DFT results

compound, space group, theory, remark, formation energy [eV/atom], experimental value
hexagonal KAgTe, "P-62m, no. 189", DFT-r2SCAN, -, -0.69, -
Ir2AgZn3, Cmmm, DFT (LDA), -, -0.20, -
orthorhombic WNi2, "Immm, no. 71", vdW-DF-cx, -, -0.11, -
Zr3S5Te, P3m1, HSE06+D3(BJ), -, -1.72, -
tetragonal CaCu3Si, "I4mm, no. 107", r2SCAN+SOC, -, -0.22, -
rhombohedral CdZr2N, "R3m, no. 160", rSCAN, doubtful: it includes the strain energy of another functional's geometry, -1.09, -
Ti3Fe3Ir3In2Ga, Imm2, MACE-MPA-0 (machine-learned potential), -, -0.40, -
SnGe2S5Te, P1, rVV10, -, -0.26, -
monoclinic Al3GaSnSb2Te, "Cm, no. 8", r2SCAN+rVV10, doubtful: it includes the strain energy of another functional's geometry, -0.18, -
tetragonal Fe2RuCd3, "P4/mmm, no. 123", SevenNet-l3i5 (machine-learned potential), doubtful: it relaxed to a cell whose proportions differ from the given one's by over 8%, 0.45, -
monoclinic Lu10PN, "P2/m, no. 10", PET-OMAD-S (machine-learned potential), -, -0.47, -
monoclinic ordered In0.25Al0.75As0.25P0.25Sb0.5, "Cm, no. 8", DFT-PBEsol, -, -0.20, -
triclinic Ti3Te4S2, "P1, no. 1", r2SCAN+D3(BJ), -, -0.95, -
hexagonal NaAlSbH, "P63mc, no. 186", DFT-PBEsol, -, -0.25, -
tetragonal Hf2Nb2CN3, "P4/mmm, no. 123", r2SCAN-L, -, -1.37, -
hexagonal Cu3In, "P63/mmc, no. 194", DFT-HSE06, doubtful: it includes the strain energy of another functional's geometry, -0.04, -
monoclinic Ba2Sr3CaO6, "C2/m, no. 12", DFT-r2SCAN, -, -2.89, -
tetragonal CaGaN, "P4/nmm, no. 129", PET-OMAD-S (machine-learned potential), -, -0.81, -
chalcopyrite CdGeAs2, I-42d, DFT-PBEsol, -, -0.05, formation enthalpy -64.8 kJ/mol
tetragonal CdIn2S4, "P-42m, no. 111", DFT-PBEsol, -, -0.60, -
monoclinic AuAg4Sn, "C2/m, no. 12", GAM, -, -0.06, -
hexagonal Ti4CuGaC2, "P-6m2, no. 187", WC, doubtful: it includes the strain energy of another functional's geometry, -0.65, -
monoclinic ZrO2, -, rSCAN, doubtful: it includes the strain energy of another functional's geometry, -3.82, "formation enthalpy -1097.5 kJ/mol (α, 298 K)"
orthorhombic K3H2F, "Immm, no. 71", SG4, -, -0.96, -